r2SCAN+U gives the manganese scandium tantalum oxide Mn$_2$ScTaO$_6$ [P2$_1$/c] an elastic tensor component C$_{46}$ of 3.9 GPa.
r2SCAN+U gives the potassium tantalum vanadium oxide KTaVO$_5$ [C2/c] a mean atomic volume of 14.1 Å³/atom.
r²SCAN gives the titanium molybdenum germanide TiMoGe [Pmmn] a R(450 nm) of 55 %, a R(550 nm) of 53 %, a R(633 nm) of 54 % and a R(650 nm) of 55 %.
r2SCAN+U predicts that monoclinic Fr2UF7 [C2/c, No. 15] has an E$_{form}$ of -3.52 eV atom⁻¹.
r²SCAN predicts that RbSc2InS4 [P-6m2] has an electron effective mass m$_n$* (density of states) of 2.2 m_0, an effective density of states in the conduction band at room temperature of 8.4e+19 cm^-3, a CB1–CB2 separation of 0.06 eV, a hole effective mass of 0.83 m_0, a DOS effective mass m*$_{DOS}$ (holes) of 1.4 m_0 and an effective density of states in the valence band at room temperature of 4.2e+19 cm^-3.
r²SCAN predicts that Pd12Cu3Al [P4/mmm] has an E$_{form}$ of -0.20 eV atom⁻¹.
r²SCAN gives intermetallic FeIr$_3$ [Pm$\bar{3}$m] an electric field gradient (EFG) V$_{zz}$ at iron nuclei of 0.75 ×10²¹ V/m² and a quadrupole asymmetry parameter for iron of 0.00.
r2SCAN shifted to the HSE06 gap predicts that the potassium lithium rhodium fluoride KLi$_2$RhF$_6$ [C2/c] has a real part of the refractive index at 589 nm with the electric field 16° off the a axis of 1.50, a refractive index for 589 nm light polarised parallel to the b-axis of 1.53 and a n (λ = 589 nm, E at 15° to c) of 1.54.